Computed values

compound & space group & system & method & remark & result \\
\hline
Rh$_2$Si & Pnma & point defect C$_\text{i}$ & DFT (r2SCAN) & not checked against measurements & relative formation energy of C (most stable site = 0) under extreme Rh-rich conditions, at which a native defect forms at no energy cost 1.76 eV; relative formation energy of C (most stable site = 0) under extreme Si-rich conditions, at which a native defect forms at no energy cost 0.17 eV; E$_f$ − E$_f$,min for C sites at mid-range chemical potentials 0.36 eV \\
Ni3Si & Pm-3m & off-center C on Si's site & RPBE & not checked against measurements & relative formation energy of C (most stable site = 0) under extreme Ni-rich conditions, at which a native defect forms at no energy cost 0.52 eV; relative formation energy of C (most stable site = 0) under extreme Si-rich conditions, at which a native defect forms at no energy cost 2.14 eV; E$_f$ − E$_f$,min for C sites at mid-range chemical potentials 1.33 eV \\